DFT results

At the PBEsol level, the neutral Al vacancy (V(Al)) in ordered Ga₀.₇₅Al₀.₂₅As [P1, #1] (in-plane biaxial strain of +1%, (001) orientation (pseudocubic {311}), 32-atom simulation cell, elemental phases as reference) shows a defect formation energy of 3.7 eV. According to SevenNet-0 (machine-learned potential), the neutral Ni vacancy (V(Ni)) in L12 MnNi₃ (supercell size: 32 atoms, chemical potential limit: Mn-rich) has a defect formation energy of 1.0 eV. At the vdW-DF2 level, neutral interstitial Si (Siᵢ) in ordered Si₀.₃Ge₀.₇ [R3m, #160] (supercell size: 40 atoms, chemical potential limit: Si-rich) (remark: doubtful: it includes the strain energy of another functional's geometry) shows a defect formation energy of 5.1 eV. According to PET-OMat-S (machine-learned potential), a neutral B-on-Ru antisite defect (B(Ru)) (site 2 of 2) in B₈OsRu₃ [Amm2, #38] (pure-element reservoirs, 36-atom supercell) has a defect formation energy of 3.9 eV. At the PBEsol level, a neutral As-on-Mo antisite defect (As(Mo)) in ordered W₀.₅Mo₀.₅P₁.₅As₀.₅ [Cm, #8] (pure-element reservoirs, 36-atom supercell) shows a defect formation energy of 3.7 eV. At the r2SCAN+D3(BJ) level, the neutral S vacancy (V(S)) (site 4 of 5) in ordered MoS₁.₂₅Te₀.₇₅ [P3m1, #156] (pure-element reservoirs, 36-atom supercell) shows a defect formation energy of 3.7 eV. At the vdW-DF-C09 level, the neutral Ge vacancy (V(Ge)) (site 1 of 3) in ordered Sn₀.₂₅Ge₀.₇₅Se [Pm, #6] (pure-element reservoirs, 32-atom supercell) (remark: doubtful: it includes the strain energy of another functional's geometry) shows a defect formation energy of 1.7 eV. According to SevenNet-l3i5 (machine-learned potential), a neutral Ge vacancy in SnGe [Pmma] (32-atom cell, Ge-rich) has a defect formation energy of 0.9 eV. According to PET-OMAD-S (machine-learned potential), a neutral As-on-Sb antisite defect (As(Sb)) (next to 4 Al) in Al₆As₅GaSb₂ [Cm, #8] (pure-element reservoirs, 42-atom supercell) has a defect formation energy of -0.8 eV. At the PBEsol level, the neutral Na vacancy (V(Na)) in FeNaO₂ [C2/m, #12] (pure-element reservoirs, 32-atom supercell) shows a defect formation energy of 1.6 eV. According to PBE, a neutral N interstitial defect (Nᵢ) in IrO₄Rh [Cmmm, #65] (pure-element reservoirs, 24-atom supercell) has a defect formation energy of 3.8 eV. According to PBE, a neutral N interstitial defect (Nᵢ) in L12 Fe₃Pd [Pm3̄m, #221] (supercell size: 32 atoms, chemical potential limit: Pd-rich) has a defect formation energy of -0.6 eV.